Computed values

the aqueous cleavage of the B-O bond of B(OH)2-OSi(OH)3 (a cluster model of borosilicate glass) by H3PO4, 1 further explicit water, etchant at 1 mol/L, associative path; r2SCAN-D4/SMD//B3LYP-D4 (remark: this method missed its lab check; the change with temperature is unreliable); log10 of the pseudo-first-order Eyring rate constant per bond in s⁻¹ at 80 °C and 1 mol/L etchant 5.3; log10 of the pseudo-first-order Eyring rate constant per bond in s⁻¹ at 160 °C and 1 mol/L etchant 4.7
reaction of ScCl2(H2O)–NHSc(OH)2(H2O) (model compound for ScN) with HF and the H3O⁺ ion that cleaves the Sc–N linkage in water, 3 additional explicit water molecules, 1 M preassociated etchant, incoming ligand binds to the metal first; ωB97M-V/C-PCM//B3LYP-D4 (remark: this method missed its lab check; the change with temperature is unreliable; a structure keeps a stray imaginary mode; rough, as its top isn't a saddle; the metal has fewer neighbors than in many solids, so may react far more easily than its film; the metal may hold too few waters; ωB97M-V's barriers on metals are below measured ones; forms with a further bridge, which can be much lower, were left out); log10 of the pseudo-first-order Eyring rate constant per bond in s⁻¹ at 80 °C and 1 mol/L preassociated etchant 1.4
rupture of the Si–N linkage upon OH⁻ attack on Si(NH2)3–NH2 (a molecular model of silicon nitride) in aqueous media, 1 M etchant, no further explicit water, associative path; DLPNO-CCSD(T)/CBS//B3LYP-D4 plus ωB97M-V/SMD solvation (remark: this method missed its lab check; the change with temperature is unreliable; with so few waters the barrier may be far off; ωB97M-V's Si-N barriers are far below those from measured etch rates); log10 of the pseudo-first-order Eyring rate constant per bond in s⁻¹ at 80 °C and 1 mol/L etchant 0.7
reaction of F⁻(aq) with the low-k SiOCH model cluster Si(CH3)(OH)2-OSiH3 that breaks the Si–O bond, 1 extra explicit H2O, etchant concentration 1 mol/L, stepwise via adduct; ωB97M-V/C-PCM//B3LYP-D4 (remark: this method missed its lab check; the change with temperature is unreliable; with so few waters the barrier may be far off); log10 of the pseudo-first-order Eyring rate constant per bond in s⁻¹ at 80 °C and 1 mol/L etchant 6.6
aqueous-phase scission of the Si-O linkage by HF in the Si(CH3)(OH)2-OSiH3 cluster representing a low-κ SiCOH dielectric, microsolvated by 6 extra waters, 1 mol/L etchant, associative route; ωB97M-V/C-PCM//B3LYP-D4 (remark: this method missed its lab check; the change with temperature is unreliable); log10 of the pseudo-first-order Eyring rate constant per bond in s⁻¹ at 80 °C and 1 mol/L etchant 1.1
low-k OSG Si-O scission by HF with HCl (aqueous, cluster model Si(CH3)2(OH)-OSi(OH)3), extra explicit H2O: 3, etchant: 1 mol/L, preassociated, mechanism: associative; LC-ωPBE-D3(BJ)/SMD//B3LYP-D4 (remark: this method missed its lab check; the change with temperature is unreliable); log10 of the pseudo-first-order Eyring rate constant per bond in s⁻¹ at 80 °C and 1 mol/L preassociated etchant 2.7
In–As bond cleavage in In(OH)2(H2O)-AsH2 (a cluster model of InAs) by OH⁻ in aqueous solution, with 4 extra water molecules treated explicitly, 1 mol L⁻¹ etchant, via hydrolysis; r2SCAN-D4/SMD//B3LYP-D4 (remark: this method missed its lab check; the change with temperature is unreliable; the metal has fewer neighbors than in many solids, so may react far more easily than its film; the metal may hold too few waters; ωB97M-V's barriers on metals are below measured ones); log10 of the pseudo-first-order Eyring rate constant per bond in s⁻¹ at 80 °C and 1 mol/L etchant -2.3
the aqueous cleavage of the Zr-O bond of Zr(OH)3-OSi(OH)3 (a cluster model of a silicate of Zr) by HF with H3O⁺, 3 further explicit waters, etchant at 1 mol/L, its parts already together, a path on which the metal first binds the new group; r2SCAN-D4/SMD//B3LYP-D4 (remark: this method missed its lab check; the change with temperature is unreliable; the metal has fewer neighbors than in many solids, so may react far more easily than its film; the metal may hold too few waters; ωB97M-V's barriers on metals are below measured ones; forms with a further bridge, which can be much lower, were left out); log10 of the pseudo-first-order Eyring rate constant per bond in s⁻¹ at 80 °C and 1 mol/L preassociated etchant 4.9
the aqueous cleavage of the Ge-N bond of GeF3-NH2 (a cluster model of the oxidised surface of a nitride of Ge) by water, 3 further explicit waters, in pure water, associative path; LC-ωPBE-D3(BJ)/SMD//B3LYP-D4 (remark: this method missed its lab check; the change with temperature is unreliable); decadic logarithm of the Eyring–Polanyi rate per bond in s⁻¹ at 80 °C in neat water 0.9; decadic logarithm of the Eyring–Polanyi rate per bond in s⁻¹ at 160 °C in neat water 3.1
aqueous-phase Si–N bond cleavage by H2O in the silicon nitride model cluster Si(OH)3-NHSiH3, 1 additional explicit water molecule(s), neat water, associative pathway; r2SCAN-D4/SMD//B3LYP-D4 (remark: this method missed its lab check; the change with temperature is unreliable; ωB97M-V's Si-N barriers are far below those from measured etch rates); decadic logarithm of the Eyring–Polanyi rate per bond in s⁻¹ at 80 °C in neat water -0.5; decadic logarithm of the Eyring–Polanyi rate per bond in s⁻¹ at 160 °C in neat water 0.4
reaction of Si(OH)3–OSiH3 (model compound for SiO2) with H3PO4 and the H3O⁺ ion that cleaves the Si–O linkage in water, extra explicit H2O: 3, etchant: 1 mol/L, preassociated, mechanism: associative; ωB97M-V/C-PCM//B3LYP-D4 (remark: this method missed its lab check; the change with temperature is unreliable; a lower path may exist); log10 of the pseudo-first-order Eyring rate constant per bond in s⁻¹ at 80 °C and 1 mol/L preassociated etchant -2.5; log10 of the pseudo-first-order Eyring rate constant per bond in s⁻¹ at 160 °C and 1 mol/L preassociated etchant -1.8
the aqueous cleavage of the Ge-Ge bond of Ge(OH)2F-GeH3 (a cluster model of germanium) by F⁻, 3 further explicit waters, etchant at 1 mol/L, associative path; PBE0-D3(BJ)/SMD//B3LYP-D4 (remark: this method missed its lab check; the change with temperature is unreliable; B3LYP-D4 and ωB97M-V disagree, so the saddle may be misplaced; a lower path may exist; ωB97M-V's barriers for Ge and SiGe are far above those from measured etch rates); log10 of the pseudo-first-order Eyring rate constant per bond in s⁻¹ at 80 °C and 1 mol/L etchant -10.5